{"compound": "MoOBr3", "space_group": "P21/c", "method": "RPBE//rev-vdW-DF2", "remark": "not checked against measurements; open d shells are described poorly without a U", "harmonic-phonon ΔH_f at 298 K relative to Mo(s), O2(g) at 1 bar and Br2(g) at 1 bar [eV/atom]": -0.872}
{"compound": "Pd2N", "space_group": "#58", "method": "r2SCAN+rVV10//rev-vdW-DF2", "remark": "not checked against measurements; counts from a falsely ferromagnetic state of an element; has imaginary modes", "enthalpy of formation at 298 K from solid Pd and N2 gas at 1 bar (harmonic approximation) [eV/atom]": 0.573}
{"compound": "WCl2", "space_group": "#64", "method": "rev-vdW-DF2", "remark": "not checked against measurements", "enthalpy of formation at 298 K from solid W and Cl2 gas at 1 bar (harmonic approximation) [eV/atom]": -0.842}
{"compound": "TiF2", "space_group": "#225", "method": "RPBE//rev-vdW-DF2", "remark": "not checked against measurements; open d shells are described poorly without a U", "enthalpy of formation at 298 K from solid Ti and F2 gas at 1 bar (harmonic approximation) [eV/atom]": -2.581}
{"compound": "ε-Ti2N", "space_group": "P42/mnm", "method": "r2SCAN+rVV10//rev-vdW-DF2", "remark": "not checked against measurements", "enthalpy of formation at 298 K from solid Ti and N2 gas at 1 bar (harmonic approximation) [eV/atom]": -1.516}
{"compound": "MnP-type NiSi", "space_group": "#62", "method": "rev-vdW-DF2", "heat of formation at 298 K from harmonic phonons [eV/atom]": -0.490}
{"compound": "Ta2P", "space_group": "#58", "method": "rev-vdW-DF2", "remark": "not checked against measurements", "harmonic formation enthalpy at 298 K relative to solid Ta and black P [eV/atom]": -0.745}
{"compound": "Ru5Si3", "space_group": "Pbam", "method": "optB88-vdW//rev-vdW-DF2", "heat of formation at 298 K from harmonic phonons [eV/atom]": -0.341}
{"compound": "RuBr3", "space_group": "#193", "method": "r2SCAN+rVV10//rev-vdW-DF2", "remark": "not checked against measurements; has imaginary modes; open d shells are described poorly without a U", "enthalpy of formation at 298 K from solid Ru and Br2 gas at 1 bar (harmonic approximation) [eV/atom]": -0.624}
{"compound": "rutile PdO2", "method": "optB88-vdW//rev-vdW-DF2", "remark": "not checked against measurements; counts from a falsely ferromagnetic state of an element; has imaginary modes; open d shells are described poorly without a U", "enthalpy of formation at 298 K from solid Pd and O2 gas at 1 bar (harmonic approximation) [eV/atom]": -0.478}
{"compound": "VCl3", "space_group": "#148", "method": "optB88-vdW//rev-vdW-DF2", "remark": "not checked against measurements; has imaginary modes; open d shells are described poorly without a U", "enthalpy of formation at 298 K from solid V and Cl2 gas at 1 bar (harmonic approximation) [eV/atom]": -1.497}
{"compound": "Al2Ru", "space_group": "#70", "method": "r2SCAN+rVV10//rev-vdW-DF2", "heat of formation at 298 K from harmonic phonons [eV/atom]": -0.753}
{"compound": "rock-salt HfC", "method": "r2SCAN+rVV10//rev-vdW-DF2", "remark": "not checked against measurements", "heat of formation at 298 K from harmonic phonons [eV/atom]": -1.150}
{"compound": "Al3Cu2", "space_group": "#164", "method": "RPBE//rev-vdW-DF2", "heat of formation at 298 K from harmonic phonons [eV/atom]": -0.154}
{"compound": "Nb5N6", "space_group": "#193", "method": "RPBE//rev-vdW-DF2", "remark": "not checked against measurements", "enthalpy of formation at 298 K from solid Nb and N2 gas at 1 bar (harmonic approximation) [eV/atom]": -0.919}
{"compound": "HfI3", "space_group": "#193", "method": "RPBE//rev-vdW-DF2", "remark": "not checked against measurements; has imaginary modes", "enthalpy of formation at 298 K from solid Hf and I2 gas at 1 bar (harmonic approximation) [eV/atom]": -0.847}